DFT results

Compound; Symmetry; Case; Functional; Result
TiMnPt₂; No. 123; (111) facet; r2SCAN; work function φ 4.5 eV
Pb₃TiO₅; No. 62; -; r2SCAN; atomic volume 18 Å^3/atom